crystal	system	theory	remark	d_min(Sn_ads-Pd_surf) [angstrom]	d_min(N_ads-Pd_surf) [angstrom]	largest Sn-N bond length change upon adsorption [angstrom]	largest C-H bond length change upon adsorption [angstrom]
Sn(NMe2)4 adsorbed on bare Pd(111)	coverage 0.95 per nm², intact	r2SCAN+rVV10	partly dissociated, with a bond stretched by over 18%	2.66	2.07	0.393	0.013